Computed values

At the r²SCAN level, LaTh₃Bi₄ [Cmmm, #65] shows a shear modulus G of 32 GPa and a Young's modulus (Y) of 83 GPa.